With r²SCAN, we obtain for orthorhombic barium magnesium selenide (BaMgSe2) (Pnma) a density of 4.44 g/cm³, an energy above competing phases of 17 meV/atom and a cohesive energy of 4.12 eV/atom.
Calculations on triclinic copper molybdenum oxide (CuMo2O6) (P-1) with r2SCAN+U yield a density of 4.54 g/cm³.